Hf2TaMn3 (P-3m1) / PBEsol / theoretical density: 13.26 g/cm³ / energy above the convex hull of competing phases: 58 meV atom⁻¹ / DOS(E<sub>F</sub>): 0.94 per eV per atom
CdO<sub>3</sub>Zn<sub>2</sub> (No. 9) / r²SCAN+rVV10 / theoretical density: 6.21 g/cm³ / energy above the convex hull of competing phases: 57 meV atom⁻¹ / cohesive energy: 3.70 eV atom⁻¹
O<sub>12</sub>Ra<sub>4</sub>Ti<sub>3</sub>Zr (No. 107) / HSE06 / theoretical density: 7.90 g/cm³ / energy above the convex hull of competing phases: 20 meV atom⁻¹
CaFe2O4 (Pnma) / r2SCAN / theoretical density: 4.84 g/cm³ / energy above the convex hull of competing phases: 19 meV atom⁻¹ / cohesive energy: 5.39 eV atom⁻¹ [observed: density = 4.68 g/cm³]
HfTa2N (P4/nmm) / r2SCAN / theoretical density: 15.25 g/cm³ / energy above the convex hull of competing phases: 60 meV atom⁻¹ / DOS(E<sub>F</sub>): 0.57 per eV per atom
Sc2TlP (R-3m) / r²SCAN+rVV10 / theoretical density: 6.21 g/cm³ / energy above the convex hull of competing phases: 0 meV atom⁻¹ / cohesive energy: 4.63 eV atom⁻¹ / DOS(E<sub>F</sub>): 0.51 per eV per atom
wurtzite-derived zinc titanium nitride / r2SCAN / theoretical density: 4.90 g/cm³ / energy above the convex hull of competing phases: -57 meV atom⁻¹ / cohesive energy: 4.99 eV atom⁻¹
Ca<sub>2</sub>Rh<sub>3</sub>Sb (No. 166) / r2SCAN / theoretical density: 7.43 g/cm³ / energy above the convex hull of competing phases: -5 meV atom⁻¹ / cohesive energy: 4.53 eV atom⁻¹ / DOS(E<sub>F</sub>): 0.52 per eV per atom
Hf<sub>2</sub>Zn (No. 139) / r²SCAN+rVV10 / theoretical density: 12.11 g/cm³ / energy above the convex hull of competing phases: -14 meV atom⁻¹ / cohesive energy: 5.22 eV atom⁻¹ / DOS(E<sub>F</sub>): 0.66 per eV per atom
cadmium tin diarsenide (No. 115) / r²SCAN+rVV10 / theoretical density: 5.66 g/cm³ / cohesive energy: 2.89 eV atom⁻¹ / DOS(E<sub>F</sub>): 0.013 per eV per atom [observed: CdSnAs2 (chalcopyrite, I-42d): density = 5.71 g/cm³ (298 K)]
GeIn<sub>2</sub>S (No. 63) / r²SCAN+rVV10 / theoretical density: 5.21 g/cm³ / energy above the convex hull of competing phases: 80 meV atom⁻¹ / cohesive energy: 3.39 eV atom⁻¹ / DOS(E<sub>F</sub>): 0.15 per eV per atom
Cr<sub>3</sub>NaO<sub>8</sub> (No. 12) / r²SCAN+U / theoretical density: 3.24 g/cm³ / energy above the convex hull of competing phases: -22 meV atom⁻¹
AsSSi (No. 2) / r²SCAN+D4 / theoretical density: 3.20 g/cm³ / energy above the convex hull of competing phases: 67 meV atom⁻¹
monoclinic Gd2O3 (C2/m) / r2SCAN / theoretical density: 8.32 g/cm³ / energy above the convex hull of competing phases: 21 meV atom⁻¹ / cohesive energy: 7.01 eV atom⁻¹ [observed: density = 8.298 g/cm³ (monoclinic)]
CuKSe<sub>3</sub>Zr (No. 63) / r2SCAN / theoretical density: 4.90 g/cm³ / energy above the convex hull of competing phases: -57 meV atom⁻¹ / cohesive energy: 4.33 eV atom⁻¹
Mg<sub>4</sub>Se<sub>5</sub>Zn (No. 82) / r²SCAN+rVV10 / theoretical density: 3.66 g/cm³ / energy above the convex hull of competing phases: 27 meV atom⁻¹ / cohesive energy: 3.56 eV atom⁻¹
Al<sub>3</sub>Dy<sub>2</sub>Fe<sub>14</sub> (No. 160) / r2SCAN / theoretical density: 7.35 g/cm³ / energy above the convex hull of competing phases: 20 meV atom⁻¹ / DOS(E<sub>F</sub>): 0.57 per eV per atom
ClFeLiMoO<sub>4</sub> (No. 11) / r²SCAN+U / theoretical density: 3.47 g/cm³ / energy above the convex hull of competing phases: 0 meV atom⁻¹
distorted inverse trirutile Mn<sub>2</sub>O<sub>6</sub>Te / r2SCAN / theoretical density: 5.74 g/cm³ / energy above the convex hull of competing phases: 53 meV atom⁻¹ / cohesive energy: 4.51 eV atom⁻¹ [observed: Mn2O6Te (trirutile, P42/mnm): density = 5.69 g/cm³ (powder, 293 K, pycnometry)]
Gd<sub>4</sub>S<sub>3</sub>Si (No. 166) / r2SCAN / theoretical density: 6.79 g/cm³ / energy above the convex hull of competing phases: 63 meV atom⁻¹ / cohesive energy: 5.60 eV atom⁻¹ / DOS(E<sub>F</sub>): 0.29 per eV per atom
Hf<sub>2</sub>Mn<sub>3</sub>Nb (No. 11) / r2SCAN / theoretical density: 10.99 g/cm³ / energy above the convex hull of competing phases: 166 meV atom⁻¹ / cohesive energy: 4.80 eV atom⁻¹ / DOS(E<sub>F</sub>): 0.49 per eV per atom
high-temperature clinoenstatite (magnesium metasilicate) (No. 15) / r2SCAN / theoretical density: 3.10 g/cm³ / energy above the convex hull of competing phases: 7 meV atom⁻¹ / cohesive energy: 6.04 eV atom⁻¹ [observed: MgSiO3 (phase not stated): density = 3.19 g/cm³ (monoclinic)]
Al<sub>2</sub>N<sub>3</sub>Ti<sub>5</sub> (No. 166) / r2SCAN / theoretical density: 4.52 g/cm³ / energy above the convex hull of competing phases: 9 meV atom⁻¹ / cohesive energy: 5.91 eV atom⁻¹ / DOS(E<sub>F</sub>): 0.53 per eV per atom
Ca5Ge3F (I4/mcm) / r2SCAN / theoretical density: 3.36 g/cm³ / energy above the convex hull of competing phases: -5 meV atom⁻¹ / cohesive energy: 3.87 eV atom⁻¹ / DOS(E<sub>F</sub>): 0.41 per eV per atom